Simulation summary

[rev-vdW-DF2] copper cluster containing 6 atoms on alpha-cristobalite SiO2(101), single silanol density 4.9 per nm², lowest-energy isomer identified, without surface reaction (remark: the same calculation in r2SCAN+rVV10 missed its lab check; the intact adatom is only metastable; a cluster changed between flat and heaped in this method; the flat form isn't level): binding energy per atom relative to isolated adatoms (positive = bound) = 1.61 eV
[RPBE] 3-atom zinc cluster on oxygen-covered Mo(110) (1/2 monolayer, three-fold hollows, 2×1), lowest-energy isomer identified, without surface reaction (remark: the same calculation in r2SCAN+rVV10 missed its lab check): binding energy per atom relative to isolated adatoms (positive = bound) = 0.17 eV, adatom detachment energy (one atom, final state an isolated adatom) = 0.29 eV, formation energy per atom relative to the bulk metal = 0.22 eV, binding energy per atom relative to free atoms (positive = bound) = 0.52 eV
[HSE06+D3(BJ)//r²SCAN+rVV10] W_2 on clean Si(100)-p(2×2) with buckled dimers, lowest-energy isomer identified, without surface reaction (remark: the same calculation in r2SCAN+rVV10 missed its lab check; may include a change of the surface itself; the intact adatom is only metastable; rests on an intact structure that is metastable against reacting with the surface): binding energy per atom relative to isolated adatoms (positive = bound) = 0.54 eV, adatom detachment energy (one atom, final state an isolated adatom) = 1.07 eV
[rev-vdW-DF2] 5-atom Zn cluster on the bare GaN(10-10) surface, lowest-energy isomer identified, without surface reaction (remark: the same calculation in r2SCAN+rVV10 missed its lab check): binding energy per atom relative to isolated adatoms (positive = bound) = 0.15 eV, adatom detachment energy (one atom, final state an isolated adatom) = 0.43 eV, formation energy per atom relative to the bulk metal = 0.12 eV, binding energy per atom relative to free atoms (positive = bound) = 0.99 eV, reaction energy for dissociation into adsorbed fragments of 3 and 2 atoms = 0.68 eV
[rev-vdW-DF2] cluster of 5 cobalt atoms on the otherwise adsorbate-free (110) face of rutile TiO2, lowest-energy isomer identified, without surface reaction (remark: the same calculation in r2SCAN+rVV10 missed its lab check; an atom lies within the surface; includes the cost of raising sunken adatoms to the surface; another search's cluster is lower in this method; depends on the slab's thickness): binding energy per atom relative to isolated adatoms (positive = bound) = 0.24 eV, adatom detachment energy (one atom, final state an isolated adatom) = 0.91 eV